Formula, Space group, System, expt., Theory, Lattice parameter a [angstrom], ρ [g/cm^3], Average nearest-neighbor distance ⟨dNN⟩ [angstrom], Minimum first-shell coordination distance d_min of Se [angstrom], Longest Se bond length in the first coordination shell [angstrom], Strain perpendicular to the (111) plane [%]
rock-salt MgSe, Fm-3m, +2.4% biaxial strain in the (111) plane, "unstrained MgSe (rock salt, Fm-3m): density = 4.21 g/cm³; unstrained MgSe (rock-salt, Fm-3m): a = 5.45 Å (298 K)", GGA-PBEsol, 5.510, 4.105, 2.755, 2.755, 2.755, -1.426